Simulation summary

Crystal	Symmetry	System	Method	Nearest-neighbor distance averaged over all atoms [angstrom]	Minimum first-shell distance around P [angstrom]	Largest P–ligand distance in the first coordination shell [angstrom]
Ta3Nb3As2P4	Cm	-3% biaxial strain in the (001) plane, other dimensions held	DFT (PBE)	2.500	2.473	2.529